Computed values

GaAl<sub>3</sub>P<sub>2</sub>As<sub>2</sub> (space group Amm2, #38), at 4 GPa by GFN1-xTB (tight binding) → volume 20.7 Å³ per atom